r²SCAN predicts that LuPaOs2 (Fm-3m, no. 225) (non-spin-polarized) has a mean atomic volume of 19.6 A^3/atom. GGA-PBE gives MnFe6Ge6 (P6/mmm, no. 191) a mean atomic volume of 13.4 A^3/atom.